DFT results

According to HSE06, interstitial Ar in 4H-SiC (P63mc) has a distance from the Ar atom to its nearest neighbour, C (charge +2) of 1.73 Å, a distance from the Ar atom to its nearest neighbour, C (charge +1) of 2.01 Å and a distance from the Ar atom to its nearest neighbour, Si (charge 0) of 2.02 Å.